Computed values

r²SCAN run on Ru (Fm-3m, cubic), (001)[100] shear loading, all other σij = 0 (remark: past the first instability in r2SCAN) finished: stiffness of the softest long-wavelength acoustic wave (at 7% shear strain) = 101.8 GPa, stiffness of the softest long-wavelength acoustic wave (at 14% shear strain) = 86.1 GPa, stiffness of the softest long-wavelength acoustic wave (at 21% shear strain) = 19.4 GPa